Task: estimate the optB88-vdW result for the Pt_Au defect (3-fold site) in Al2Au4Sr3 [C2/m] (1 of 12 replaced) (remark: doubtful: it includes the strain energy of another functional's geometry).
Answer: substitutional energy -0.63 eV